Compound  Case  Theory  min. d(Zr–Ru), adsorbate Zr to surface Ru [angstrom]
ZrCl4 adsorbed on bare Ru(0001)  coverage 0.99 per nm², intact  rev-vdW-DF2  2.37